## La7YO12 (No. 6), pressure: 3 GPa
r2SCAN results
optical absorption threshold at 10 per micron: 4.555 eV
reflectance (589 nm): 14.59 %
refractive index at a wavelength of 589 nm: 2.236
absorption index k at 589 nm: 0.000
refractive index at a wavelength of 193 nm: 2.564
absorption index k at 193 nm: 1.118

## Au4CdHgBr8 (No. 38)
ωB97X results
optical absorption threshold at 10 per micron: 8.075 eV
reflectance (589 nm): 7.633 %
refractive index at a wavelength of 589 nm: 1.764
absorption index k at 589 nm: 0.000
refractive index at a wavelength of 193 nm: 1.981
absorption index k at 193 nm: 0.000